Within r2SCAN+D3(BJ), Te5Se3O16 (Pm) (remark: doubtful: the cell and its end members may not have kept one structure) is found to have an energy of mixing from SeO2 and TeO2 in the P42/mbc structure of -5.945 meV/atom.